r2SCAN meta-GGA run on CsCl-type NiAl(110) with 6.5 N atoms per nm², deposited at random and annealed, mean of 2 samples, 93 Å² surface cell (remark: not checked against measurements; some of the deposited atoms didn't stay) finished: fraction of reflected electrons with conserved in-plane wavevector = 0.32, share of reflected electrons that change band = 0.12